Crystal, Case, Theory, Remark, Electron affinity of the surface near the dopants [eV], E_vac − E_CBM at the far surface [eV], Calculated energy band gap (counting any surface states) [eV]
a free-standing (110) film of 6 cation layers cut from rutile (P42/mnm) TiO2, "2×1 cell, bare, doped with 1 Si for Ti per 38 Å² cell, dopants in the second cation layer", one-shot HSE06 on r2SCAN+rVV10 orbitals and geometries, not checked against measurements; one-shot gaps come out too wide in this compound; the k-mesh can miss a band edge, 4.49, 4.39, 3.8